DFT results

Compound & Space group & Case & Functional & Remark & Result \\
\hline
NbAl3 & I4/mmm & Sb migration by the vacancy mechanism, on Al's site, paired with a vacancy of Al, rich limits set by the pure elements or spontaneous vacancies, ignoring other compounds & RPBE on r2SCAN geometries & the same calculation in r2SCAN missed its lab check; diffusion in real samples may be far faster & activation energy of diffusion with equilibrium vacancies, Nb-rich 1.82 eV; activation energy of diffusion with equilibrium vacancies, Al-rich 2.38 eV \\
α-molybdenum ditelluride & - & tellurium-site iodine & DD-RSH-CAM & - & d$_{NN}$(I–Mo) at q = 0 2.73 Å; I dopant offset from the lattice site at q = 0 0.05 Å; d$_{NN}$(I–Mo) at q = -1 2.77 Å; I dopant offset from the lattice site at q = -1 0.07 Å \\